DFT results

At the r2SCAN level, the point defect Br_{Pb}× (site 2 of 2) in rhombohedral ordered K0.5Na0.5PbBr3 [R3] (relative to the pure elements, supercell of 30 atoms) shows a formation energy E_f of 4.13 eV.
At the HSE06 level, As substituting for Sn in SrIr2SnSb [P4/nmm] (12.5% As) shows a mean density of states in a window of roughly ±0.4 eV centred on EF of 0.421 states/eV per atom.
At the r2SCAN level, a (11-20) slab of trigonal K2PdNiH6 [P-3m1] (8.4 Å slab) shows an E_surf of 0.38 J/m².
At the r2SCAN level, a (010) slab of orthorhombic VGaO3 [Cmcm] (18.1 Å slab) (remark: not the ground state; doubtful: the cells may be in different spin or electronic states, so their differences needn't come from the stated change) shows a valence band maximum below the vacuum level of 3.97 eV.
According to PBEsol+SOC, tetragonal HoTiGe [P4/nmm] has a magnetic moment of 1.09 Bohr magnetons per atom.
According to PBEsol, a (100) slab of tetragonal CaMgPt2Al [I-4m2] (6.1 Å slab) (remark: doubtful) has a mean density of states in a window of roughly ±0.2 eV centred on EF of 0.326 states/eV per atom.
At the PET-OMat-S (machine-learned potential) level, tetragonal Ca4SnP [P4/mmm] shows a bulk modulus B0 of 36 GPa.
At the HSE06 level, the (10-11) surface of Ag2CuAl2 [R-3m] (9.9 Å film) (remark: doubtful: it includes the strain energy of another functional's geometry) shows an E_surf of 0.99 J/m².
At the PET-OMat-S (machine-learned potential) level, orthorhombic Nb3GaC [Cmcm] shows a V/N of 15.1 Å^3/atom.
At the r2SCAN+rVV10 level, a (10-10) slab of hexagonal MoNiAs [P-62m] (5.2 Å slab) (remark: doubtful: it includes the strain energy of another functional's geometry) shows an E_surf of 2.15 J/m².
At the optB88-vdW level, orthorhombic ScNiGa2 [Cmcm] shows a mean density of states in a window of roughly ±0.4 eV centred on EF of 0.437 states/eV per atom.
At the PBEsol+DMFT level, monoclinic Mn3Fe3Sn2 [Pm] shows a largest lasting magnetic moment of any d shell in the paramagnetic regime of 2.445 μ_B and a largest instantaneous d-shell moment m_inst of 2.922 μ_B.
According to HSE06, trigonal RaAs2O6 [P-31m] has a V/N of 13.9 Å^3/atom.
At the HSE06 level, the (11-20) surface of RbPtO6I [P312] (5.2 Å film) shows a calculated Eg (direct) of 2.889 eV.
At the r2SCAN+rVV10 level, a (100) slab of orthorhombic cobalt phosphosulphide [Pmn2_1] (13.4 Å slab) shows an E_surf of 1.98 J/m².
According to r2SCAN, Zn substituting for Ni in Co3Ni3Cu [P63/m] (1 in 12) has a mean density of states in a window of roughly ±0.4 eV centred on EF of 0.895 states/eV per atom, a spin polarisation in the vicinity of the Fermi level of -67.29 %, a M_tot per cell of 30.37 μ_B and a max. atomic spin moment ms of 2.007 μ_B.
According to PET-OMat-S (machine-learned potential), monoclinic Ca2RuCuZn6 [C2/m] has a V/N of 20.5 Å^3/atom.
At the MACE-MPA-0 (machine-learned potential) level, orthorhombic FeNi5Pt8In2 [Fmmm] shows a polycrystalline shear wave velocity of 2.121 km/s and a θD from the mean sound velocity of 290.2 K.
According to PBEsol, Co5Ga4Al [P4/mmm] has a lowest ω_opt(Γ) (< 0 if imaginary) of 84.69 cm⁻¹.
At the optB88-vdW level, the point defect V_{Si}× in trigonal TaTi5C4Si2 [P-3m1] (supercell of 48 atoms) shows a mean density of states in a window of roughly ±0.4 eV centred on EF of 0.390 states/eV per atom.
According to LDA, a sheet of TiSn2Se6 [C2/m] (1 layer) has a mean density of states in a window of roughly ±0.2 eV centred on EF of 0.237 states/eV per atom.
At the HSE06 level, monoclinic Ca2LaYAl4Si4 [C2/m] shows a bulk modulus B0 of 69 GPa.
According to r2SCAN, a (010) slab of orthorhombic K2PdF3Br [Amm2] (9.9 Å slab) has an E_surf of 0.36 J/m².
At the r2SCAN level, the point defect Ti_{V} (15-fold site) in hexagonal pentavanadium trisilicide (substituted fraction x = 1/20) (remark: doubtful: the cells may be in different spin or electronic states, so their differences needn't come from the stated change) shows a spin polarisation in the vicinity of the Fermi level of -1.26 % and a max. atomic spin moment ms of 0.978 μ_B.
At the rigid-ion Morse (force field) level, orthorhombic Gd2ZrO5 [Cmcm] shows a GH of 44.84 GPa, an isotropic Young's modulus in the Voigt–Reuss–Hill (VRH) scheme of 119.3 GPa, an isotropic Poisson ratio (VRH) of 0.331, a polycrystalline longitudinal sound velocity of 5.355 km/s, a polycrystalline shear wave velocity of 2.693 km/s and a θD from the mean sound velocity of 354.6 K.
At the r2SCAN+D4 level, the point defect Se_{Br} in rhombohedral KSrBr3 [R-3] (16.7% Se-doped) shows a M_tot per cell of 1 μ_B and a max. atomic spin moment ms of 0.519 μ_B.
According to HSE06, the point defect V_{Pd}× (next to 9 Pd and 3 Rh) in rhombohedral RhPd4 [R-3m] (supercell of 35 atoms) has a mean density of states in a window of roughly ±0.4 eV centred on EF of 1.124 states/eV per atom.
According to PET-OMAD-S (machine-learned potential), the point defect B_{C} in rhombohedral MgHf2C [R3m] (substituted fraction x = 1/7) has an energy of substitution of 1.16 eV.
According to PBEsol, a neutral As vacancy in Al5PAsSb3 [R3m] (40-atom cell, from the pure elements) has a formation energy E_f of 3.30 eV.
At the HSE06 level, the point defect Vac_{Co}× in cubic MgVRuCo [F-43m] (relative to the pure elements, supercell of 32 atoms) (remark: doubtful: it includes the strain energy of another functional's geometry) shows a formation energy E_f of 2.36 eV.
According to PBEsol, the point defect Zn_{Pd} in orthorhombic Pd2B [Pnnm] (substituted fraction x = 1/16) has a mean density of states in a window of roughly ±0.4 eV centred on EF of 0.245 states/eV per atom.
According to PBEsol, the point defect V_{Mn}× in tetragonal MnCoGa2 [P4/mmm] (supercell of 32 atoms) has a mean outward displacement of first-shell atoms from the defect site of -0.018 Å and a largest atomic shift in the host crystal of 0.052 Å.